Simulation summary

We ran r²SCAN on cubic HfRhBi (space group F4̄3m, no. 216) and found that its phonon free energy at 50 K is 24 meV/atom, its phonon free energy at 100 K is 19 meV/atom, its phonon free energy at 200 K is -4 meV/atom, its phonon free energy at 298 K is -38 meV/atom, its phonon free energy at 600 K is -188 meV/atom and its phonon free energy at 1000 K is -446 meV/atom.
When cubic ZnBe₃Se₄ (space group P4̄3m, no. 215) is calculated with r²SCAN, the phonon free energy at 50 K is 51 meV/atom, the phonon free energy at 100 K is 48 meV/atom, the phonon free energy at 200 K is 35 meV/atom, the phonon free energy at 298 K is 14 meV/atom, the phonon free energy at 600 K is -92 meV/atom and the phonon free energy at 1000 K is -289 meV/atom.
When monoclinic ZrTi₂O₆ (space group Cm, no. 8) is calculated with r²SCAN, the phonon free energy at 50 K is 72 meV/atom, the phonon free energy at 100 K is 70 meV/atom, the phonon free energy at 200 K is 63 meV/atom, the phonon free energy at 298 K is 48 meV/atom, the phonon free energy at 600 K is -32 meV/atom and the phonon free energy at 1000 K is -193 meV/atom.
We ran r²SCAN on monoclinic Eu₂(CN₂)Cl₂ (space group C2/m, no. 12) and found that its phonon free energy at 50 K is 64 meV/atom, its phonon free energy at 100 K is 61 meV/atom, its phonon free energy at 200 K is 43 meV/atom, its phonon free energy at 298 K is 17 meV/atom, its phonon free energy at 600 K is -101 meV/atom and its phonon free energy at 1000 K is -311 meV/atom.
We ran r²SCAN on cubic Na₄Al₃Si₃O₁₂Cl (space group P4̄3n, no. 218) and found that its phonon free energy at 50 K is 83 meV/atom, its phonon free energy at 100 K is 82 meV/atom, its phonon free energy at 200 K is 73 meV/atom, its phonon free energy at 298 K is 57 meV/atom, its phonon free energy at 600 K is -23 meV/atom and its phonon free energy at 1000 K is -181 meV/atom.
When monoclinic Mg(HSeO₃)₂·4H₂O (space group C2/c, no. 15) is calculated with r2SCAN+rVV10, the phonon free energy at 50 K is 175 meV/atom, the phonon free energy at 100 K is 174 meV/atom, the phonon free energy at 200 K is 166 meV/atom, the phonon free energy at 298 K is 154 meV/atom, the phonon free energy at 600 K is 91 meV/atom and the phonon free energy at 1000 K is -37 meV/atom.
When triclinic SrAg₂SnSeS₃ (space group P1, no. 1) is calculated with r2SCAN+rVV10, the phonon free energy at 50 K is 26 meV/atom, the phonon free energy at 100 K is 19 meV/atom, the phonon free energy at 200 K is -6 meV/atom, the phonon free energy at 298 K is -43 meV/atom, the phonon free energy at 600 K is -199 meV/atom and the phonon free energy at 1000 K is -465 meV/atom.
We ran r2SCAN+U on hexagonal perovskite Ba₃Cr₂WO₉ and found that its phonon free energy at 50 K is 61 meV/atom, its phonon free energy at 100 K is 60 meV/atom, its phonon free energy at 200 K is 49 meV/atom, its phonon free energy at 298 K is 31 meV/atom, its phonon free energy at 600 K is -62 meV/atom and its phonon free energy at 1000 K is -240 meV/atom.
We ran r2SCAN+rVV10 on orthorhombic Sr₂GaAlSe₅ (space group Cmc2₁, no. 36) and found that its phonon free energy at 50 K is 27 meV/atom, its phonon free energy at 100 K is 22 meV/atom, its phonon free energy at 200 K is -1 meV/atom, its phonon free energy at 298 K is -34 meV/atom, its phonon free energy at 600 K is -181 meV/atom and its phonon free energy at 1000 K is -435 meV/atom.
We ran r²SCAN on tetragonal Ag₂MgTiS₄ (space group I4̄, no. 82) and found that its phonon free energy at 50 K is 36 meV/atom, its phonon free energy at 100 K is 30 meV/atom, its phonon free energy at 200 K is 9 meV/atom, its phonon free energy at 298 K is -22 meV/atom, its phonon free energy at 600 K is -158 meV/atom and its phonon free energy at 1000 K is -398 meV/atom.
When orthorhombic YMnGaO₅ (space group Pbam, no. 55) is calculated with r2SCAN+U, the phonon free energy at 50 K is 73 meV/atom, the phonon free energy at 100 K is 72 meV/atom, the phonon free energy at 200 K is 66 meV/atom, the phonon free energy at 298 K is 53 meV/atom, the phonon free energy at 600 K is -22 meV/atom and the phonon free energy at 1000 K is -177 meV/atom.
We ran r2SCAN+U on monoclinic Ni₂P₅O₁₅ (space group P2/c, no. 13) and found that its phonon free energy at 50 K is 95 meV/atom, its phonon free energy at 100 K is 93 meV/atom, its phonon free energy at 200 K is 86 meV/atom, its phonon free energy at 298 K is 72 meV/atom, its phonon free energy at 600 K is 0.0 meV/atom and its phonon free energy at 1000 K is -146 meV/atom.
We ran r2SCAN+U on triclinic Rb₂Ni(H₂P₂O₇)₂·2H₂O (space group P1̄, no. 2) and found that its phonon free energy at 50 K is 143 meV/atom, its phonon free energy at 100 K is 141 meV/atom, its phonon free energy at 200 K is 133 meV/atom, its phonon free energy at 298 K is 119 meV/atom, its phonon free energy at 600 K is 49 meV/atom and its phonon free energy at 1000 K is -88 meV/atom.
We ran r²SCAN on monoclinic yttrium oxyorthogermanate (space group P2₁/c, no. 14) and found that its phonon free energy at 50 K is 67 meV/atom, its phonon free energy at 100 K is 65 meV/atom, its phonon free energy at 200 K is 56 meV/atom, its phonon free energy at 298 K is 40 meV/atom, its phonon free energy at 600 K is -46 meV/atom and its phonon free energy at 1000 K is -216 meV/atom.
We ran r²SCAN on TaNiP (space group Pnma) and found that its phonon free energy at 50 K is 42 meV/atom, its phonon free energy at 100 K is 40 meV/atom, its phonon free energy at 200 K is 26 meV/atom, its phonon free energy at 298 K is 2 meV/atom, its phonon free energy at 600 K is -112 meV/atom and its phonon free energy at 1000 K is -321 meV/atom.
We ran r2SCAN+rVV10 on tetragonal CdSb₂ (space group I4₁22, no. 98) and found that its phonon free energy at 50 K is 17 meV/atom, its phonon free energy at 100 K is 9 meV/atom, its phonon free energy at 200 K is -22 meV/atom, its phonon free energy at 298 K is -65 meV/atom, its phonon free energy at 600 K is -241 meV/atom and its phonon free energy at 1000 K is -534 meV/atom.
We ran r²SCAN on monoclinic CaMg₂Ga₂N₄ (space group Cm, no. 8) and found that its phonon free energy at 50 K is 69 meV/atom, its phonon free energy at 100 K is 68 meV/atom, its phonon free energy at 200 K is 60 meV/atom, its phonon free energy at 298 K is 45 meV/atom, its phonon free energy at 600 K is -36 meV/atom and its phonon free energy at 1000 K is -198 meV/atom.
We ran r2SCAN+rVV10 on Er₂MgSe₄ spinel and found that its phonon free energy at 50 K is 26 meV/atom, its phonon free energy at 100 K is 21 meV/atom, its phonon free energy at 200 K is -2 meV/atom, its phonon free energy at 298 K is -37 meV/atom, its phonon free energy at 600 K is -185 meV/atom and its phonon free energy at 1000 K is -441 meV/atom.
We ran r²SCAN on monoclinic BaAgScS₃ (space group P2₁/m, no. 11) and found that its phonon free energy at 50 K is 31 meV/atom, its phonon free energy at 100 K is 26 meV/atom, its phonon free energy at 200 K is 6 meV/atom, its phonon free energy at 298 K is -25 meV/atom, its phonon free energy at 600 K is -162 meV/atom and its phonon free energy at 1000 K is -404 meV/atom.
We ran r2SCAN+U on triclinic CuFeP₂O₇ (space group P1, no. 1) and found that its phonon free energy at 50 K is 87 meV/atom, its phonon free energy at 100 K is 85 meV/atom, its phonon free energy at 200 K is 76 meV/atom, its phonon free energy at 298 K is 60 meV/atom, its phonon free energy at 600 K is -20 meV/atom and its phonon free energy at 1000 K is -177 meV/atom.
We ran r²SCAN on tetragonal Ag₂MgSiS₄ (space group I4̄, no. 82) and found that its phonon free energy at 50 K is 41 meV/atom, its phonon free energy at 100 K is 36 meV/atom, its phonon free energy at 200 K is 17 meV/atom, its phonon free energy at 298 K is -12 meV/atom, its phonon free energy at 600 K is -140 meV/atom and its phonon free energy at 1000 K is -369 meV/atom.
When orpiment (arsenic trisulfide) is calculated with r2SCAN+rVV10, the phonon free energy at 50 K is 38 meV/atom, the phonon free energy at 100 K is 34 meV/atom, the phonon free energy at 200 K is 17 meV/atom, the phonon free energy at 298 K is -11 meV/atom, the phonon free energy at 600 K is -137 meV/atom and the phonon free energy at 1000 K is -363 meV/atom.
When rhombohedral rhenium trichloride (space group R3̄m, no. 166) is calculated with r2SCAN+rVV10, the phonon free energy at 50 K is 38 meV/atom, the phonon free energy at 100 K is 34 meV/atom, the phonon free energy at 200 K is 17 meV/atom, the phonon free energy at 298 K is -9 meV/atom, the phonon free energy at 600 K is -134 meV/atom and the phonon free energy at 1000 K is -357 meV/atom.
When triclinic titanium(III) sulfate (space group P1̄, no. 2) is calculated with r2SCAN+U, the phonon free energy at 50 K is 96 meV/atom, the phonon free energy at 100 K is 94 meV/atom, the phonon free energy at 200 K is 86 meV/atom, the phonon free energy at 298 K is 72 meV/atom, the phonon free energy at 600 K is -3 meV/atom and the phonon free energy at 1000 K is -152 meV/atom.